Calculated properties

Task: estimate the r2SCAN result for a Si substitutional on C (site 3 of 3) in C5Hf4Ti4 in No. 160 (substituted fraction x = 1/10).
Answer: electronic DOS in a window of about ±0.4 eV centered on the Fermi energy 0.454 states/eV per atom